Calculated properties

a free-standing (011) film of 4 cation layers cut from polar orthorhombic (Pca21) Hf0.5Zr0.5O2 (polar axis c, Hf and Zr in alternate planes, with 3 H2O taken up on each face and 1 × (H⁺ taken off on the positive face and H⁺ added on the negative face) per 37 Å² cell) was studied in r²SCAN+rVV10 (remark: not checked against measurements), where its surface formation energy (mean of both faces, relative to the crystal and free H2O at 0 K) equals -0.11 J m-2 and its energy measured from the monoclinic (P21/c) bulk and a reservoir of free H2O at 0 K equals -28.0 meV per cation.